Calculations on Cs2MgI3Cl in Immm, No. 71 with GGA-PBEsol yield a me* of 0.41 mₑ.

Calculations on CsLi2RhCl6 in R-3, No. 148 (at 6 GPa) with WC yield a calculated Eg of 1.96 eV.

With DFT-LDA, we obtain for LaRhNiZn in R3m, No. 160 a N(E) within ~0.2 eV of EF of 0.568 states/eV per atom and a ⟨vF⟩ of 4.334 10⁵ m/s.

With MACE-MPA-0 (machine-learned potential), we obtain for CuAl2SeTe3 in P1, No. 1 a mean atomic volume of 29.1 Å3/atom.

With GGA-PBEsol, we obtain for Y3CoZn2 in P4/mmm, No. 123 a lowest optical phonon frequency at Γ (imaginary shown as negative) of 68.45 1/cm.

Calculations on TaSe2H in R3m, No. 160 (on the lattice of TaS2H) with HSE06+D3 (remark: without LO-TO splitting) yield a highest Γ-point phonon frequency of 1513 1/cm.

With PET-MAD-S 1.6 (machine-learned potential), we obtain for Al4InNPAs3 in Cm, No. 8 (remark: without LO-TO splitting) a highest Γ-point phonon frequency of 676 1/cm.

Calculations on AlGeTe3 in P-31m with rev-vdW-DF2 (remark: doubtful) yield a mh* (harmonic average over directions) of 0.550 mₑ.